the calcium cobalt fluoride CaCoF₆ (R3̄, no. 148) was studied in r²SCAN+U and HSE06, where its strongest IR peak position equals 623 cm^-1, its intensity of the strongest infrared line equals 1010 km/mol, its IR intensity summed over all modes equals 2315 km/mol and its largest ω_LO among the polar modes equals 706 cm^-1.

AlInP₂Se₈ (P222, no. 16) was studied in r²SCAN+rVV10 and r²SCAN, where its strongest IR peak position equals 363 cm^-1, its intensity of the strongest infrared line equals 1225 km/mol, its IR intensity summed over all modes equals 2509 km/mol and its largest ω_LO among the polar modes equals 481 cm^-1.

the potassium lead bromide KPb₂Br₅ (I4/mcm, no. 140) was studied in r²SCAN+rVV10 and r²SCAN, where its strongest IR peak position equals 41 cm^-1, its intensity of the strongest infrared line equals 409 km/mol, its IR intensity summed over all modes equals 1039 km/mol and its largest ω_LO among the polar modes equals 155 cm^-1.

C6H8N2NiO4S (Cmcm) was studied in r²SCAN+rVV10 and HSE06, where its strongest IR peak position equals 1064 cm^-1, its intensity of the strongest infrared line equals 1003 km/mol, its IR intensity summed over all modes equals 6644 km/mol and its largest ω_LO among the polar modes equals 3501 cm^-1.

Al₂BeSiN₄ (I4̄2m, no. 121) was studied in DFT-r2SCAN, where its strongest IR peak position equals 727 cm^-1, its intensity of the strongest infrared line equals 3237 km/mol, its IR intensity summed over all modes equals 8733 km/mol and its largest ω_LO among the polar modes equals 1013 cm^-1.

the zirconium selenide ZrSe₃ (Cmcm, no. 63) was studied in r²SCAN+rVV10 and r²SCAN, where its strongest IR peak position equals 188 cm^-1, its intensity of the strongest infrared line equals 472 km/mol, its IR intensity summed over all modes equals 662 km/mol and its largest ω_LO among the polar modes equals 303 cm^-1.

Within r²SCAN+rVV10 and r²SCAN, Cs3CdBr5 (I4/mcm) is found to have a strongest IR peak position of 186 cm^-1, an intensity of the strongest infrared line of 133 km/mol, an IR intensity summed over all modes of 475 km/mol and a largest ω_LO among the polar modes of 206 cm^-1.

Within r²SCAN+rVV10 and r²SCAN, HfP₂S₆ (Fdd2, no. 43) is found to have a strongest IR peak position of 580 cm^-1, an intensity of the strongest infrared line of 547 km/mol, an IR intensity summed over all modes of 3338 km/mol and a largest ω_LO among the polar modes of 619 cm^-1.

Ba5Si2N6 (P212121) was studied in DFT-r2SCAN, where its strongest IR peak position equals 752 cm^-1, its intensity of the strongest infrared line equals 1681 km/mol, its IR intensity summed over all modes equals 14754 km/mol and its largest ω_LO among the polar modes equals 820 cm^-1.

Within r²SCAN and HSE06, RbEuS₂O₈ (C2/c, no. 15) is found to have a strongest IR peak position of 1091 cm^-1, an intensity of the strongest infrared line of 2034 km/mol, an IR intensity summed over all modes of 7980 km/mol and a largest ω_LO among the polar modes of 1230 cm^-1.

the silver nickel vanadium sulfide Ag₂NiVS₄ (P4̄2m, no. 111) was studied in r²SCAN+U and HSE06, where its strongest IR peak position equals 415 cm^-1, its intensity of the strongest infrared line equals 324 km/mol, its IR intensity summed over all modes equals 526 km/mol and its largest ω_LO among the polar modes equals 428 cm^-1.

Ba₃BPS₇ (Pnma, no. 62) was studied in r²SCAN+rVV10 and r²SCAN, where its strongest IR peak position equals 851 cm^-1, its intensity of the strongest infrared line equals 878 km/mol, its IR intensity summed over all modes equals 4312 km/mol and its largest ω_LO among the polar modes equals 870 cm^-1.